| compound | symmetry | system | method | unit-cell edge length a [Å] | c lattice constant [Å] | theoretical density [g/cm³] | nearest-neighbor distance averaged over all atoms [Å] | shortest Pb–neighbor distance in the first coordination shell [Å] | longest Pb–neighbour distance in the first coordination sphere [Å] |
|---|---|---|---|---|---|---|---|---|---|
| CsPbI2Br | P4/mmm | at 4 GPa | PBEsol | 5.963 | 5.565 | 5.654 | 3.121 | 2.782 | 2.982 |